Simulation summary

Y3Si5 on Si, La first, 2/3 Sn in plane 1, doped to 2.5 × 10²⁰ cm⁻³ was studied in PBE, where its electron injection barrier equals 0.219 eV, its ideal work of separation equals 2.72 J/m^2, its depth at which the Fermi level lies in the slab's own bands equals 0.00 eV and its log10 of the p-type specific contact resistance equals -8.65 Ω cm².